DFT results

compound & space group & case & theory & remark & result \\
\hline
CoGa5LaNi & No. 12 & - & r2SCAN meta-GGA & - & ΔH_f -0.50 eV per atom \\
BiIn3Ni2 & No. 42 & - & HSE06 hybrid DFT & - & min. optical phonon freq. at Γ (imag. as negative) 77.13 cm^-1 \\
Al16CuRhRu6 & No. 12 & (001) biaxial strain, ε = +3% & r2SCAN meta-GGA & doubtful & E(ε) − E(0) 19.76 meV/atom \\
C6H2Cl2N2O & No. 19 & - & DFT-LDA & - & conduction-band effective mass 4.56 m_e \\